At the r²SCAN+rVV10 with the RPA's correction level, a neutral Al vacancy in InAlSb2 (P-4m2) shows a RPA-corrected aluminum vacancy formation energy of 3.41 eV.
According to r²SCAN, the (310) surface of Gd3TaO4N2 (Cmc21) has an E_surf of 1.24 J m⁻².
According to r²SCAN, LiO31ScZr15 (No. 1) has a bulk modulus B of 187 GPa.
According to r²SCAN, a (110)-oriented monazite-type NdO4V surface (remark: 4f levels left out) has a valence band maximum below the vacuum level of 7.38 eV.
At the r²SCAN+rVV10 level, Al4As7In4Sb (No. 17) shows a mean atomic volume of 25.9 A^3/atom.
At the HSE level, H2MgO6Pt2 (No. 176) shows a calculated direct band gap of 3.60 eV.
According to r²SCAN+rVV10, Al2CdS4 (No. 121) has a magnetic moment of 0.00 μB per atom.
At the r²SCAN level, Hf7N10Nb2Rb (No. 166) shows a bulk modulus B of 222 GPa.